Crystal; Space group; Case; Method; Remark; Result
ScRu₂Ga₂; P4/mbm; Ge-for-Ga substitution, site fraction 1/12; r2SCAN+D3(BJ)-ATM; -; density of states within about 0.4 eV of the Fermi level 0.397 states/eV per atom
CsCl-type RuAl; -; W-for-Al substitution, site fraction 1/16; optB88-vdW; doubtful: it includes the strain energy of another functional's geometry; substitution energy 0.3 eV
In₇As₄Sb₃; R3; -; PET-OMat-S (machine-learned potential); -; "elastic constant C44 18.95 GPa; Poisson's ratio (Hill average) 0.282; Vickers hardness (empirical estimate) 3.281 GPa"
CoAgCu₄; P4mm; neutral Ag on the Co site, pure-element reservoirs, 54-atom supercell; PET-OMat-S (machine-learned potential); -; formation energy 0.1 eV
Ba₃In₅; P6₃/mmc; -; TM; -; density of states within about 0.4 eV of the Fermi level 0.566 states/eV per atom
Ti₂NbPd₉; P4/mmm; neutral Pd vacancy (site 3 of 4), pure-element reservoirs, 48-atom supercell; r²SCAN; -; formation energy 2.2 eV
Cd₂HgO₃; Imm2; (010) slab, 5.4 Å thick; HSE06+BSE; -; "binding energy of the lowest direct exciton 0.685 eV; energy of the lowest bright exciton 0.689 eV"
B2 PdCu; Pm3̄m; Sn-for-Cu substitution, site fraction 1/16; PBEsol+SOC; -; density of states within about 0.4 eV of the Fermi level 0.645 states/eV per atom
Cu3SbSe4; P-43m; Bi substituting for Se, 1 in 16; r2SCAN+SOC; -; density of states within about 0.4 eV of the Fermi level 0.394 states/eV per atom
La₂NiZnO₆; C2/m; neutral interstitial H atom, pure-element reservoirs, 40-atom supercell; GGA-PBEsol; -; formation energy 0.2 eV
ScCoH₃; Cmcm; neutral Sc vacancy, supercell of 40 atoms; PBEsol+DMFT; -; "largest lasting moment of a d shell in the paramagnet 0.218 μB; largest instantaneous moment of a d shell 1.380 μB"
Ni2SiGe; P21; -; HSE; -; computed band gap 0.0 eV
Tl₃BO₃; P6₃/m; neutral Tl vacancy, pure-element reservoirs, 28-atom supercell; HSE; doubtful: it includes the strain energy of another functional's geometry; formation energy 1.6 eV
Fe3PtNi8; P2/m; neutral Ni vacancy (site 5 of 5), 24-atom cell, from the pure elements; GGA-PBEsol; -; formation energy 1.8 eV
TaN; I4₁md; (110) slab, 17.4 Å thick; GGA-PBEsol; -; surface energy 3.3 J/m²
MgCu₅; C2/m; (100) slab, 11.6 Å thick; MS0; -; work function 4.3 eV
AlSnO₃; P3̄1m; -; GGA-PBEsol; -; volume 14 Å³ per atom
Tl₂ReCl₆; Fm3̄m; -; PBEsol+SOC; not the ground state; magnetic moment 0.3 μB per atom
FeNiGa₂; P4/mmm; Zn-for-Ga substitution, site fraction 1/16; HSEsol; -; density of states within about 0.4 eV of the Fermi level 0.181 states/eV per atom
CdZnS2; P-4m2; -; HSE; -; "computed widest gap near the Fermi level 2.530 eV; computed gap between filled and empty levels 2.530 eV"
Ti5Si4; P41212; Al substituting for Si (site 2 of 2), 1 in 16; HSE; -; density of states within about 0.4 eV of the Fermi level 0.459 states/eV per atom
BaMoSbO₆; P312; (112̄0) slab, 8.1 Å thick; HSE; -; work function 7.4 eV
A15 V₃Co; -; Ir-for-vanadium substitution, site fraction 1/24; r²SCAN; -; substitution energy -0.7 eV
RhCoNiAl₃; P3m1; -; v2-sregTM; -; "density of states within about 0.2 eV of the Fermi level 0.328 states/eV per atom; spin polarisation near the Fermi level 34.67 %; largest spin moment on one atom 0.893 μB"